First-principles data

## LiRuGa2 [Fm-3m]
PET-OMAD-S (machine-learned potential) results
energy of formation: -0.3 eV per atom

## chalcopyrite silver aluminium telluride
WC results
remark: doubtful: it includes the strain energy of another functional's geometry
energy of formation: -0.3 eV per atom

## SrPbSi2O6 [P4/mmm]
DFT-PBEsol results
energy of formation: -2.4 eV per atom

## ScZr2TaO8 [I-4]
SevenNet-l3i5+D3(BJ) (machine-learned potential) results
energy of formation: -3.3 eV per atom

## Al3InPAs3 [Pmm2]
DFT-PBEsol results
energy of formation: -0.4 eV per atom

## PbZnSeTe [R3m], 2D sheet, 1 layer thick
DFT (LDA) results
remark: doubtful: it includes the strain energy of another functional's geometry
energy of formation: -0.2 eV per atom

## SiGe3N4O2 [P1]
RPBE results
remark: doubtful: it includes the strain energy of another functional's geometry
energy of formation: -0.6 eV per atom

## Ru2Pt5Ge2Si2 [P3m1]
MACE-MPA-0 (machine-learned potential) results
energy of formation: -0.3 eV per atom

## Sr2HfSnO6 [I4/m]
r2SCAN+D3(BJ) results
energy of formation: -3.1 eV per atom

## Ta3Ge2Si4 [C222]
DFT-PBEsol results
energy of formation: -0.5 eV per atom

## MgCd4ZnSeS5 [Pm]
BLYP results
remark: doubtful: it includes the strain energy of another functional's geometry
energy of formation: -0.9 eV per atom

## GaAl2N3 [Cm]
DFT-r2SCAN results
remark: doubtful: it includes the strain energy of another functional's geometry
energy of formation: -1.3 eV per atom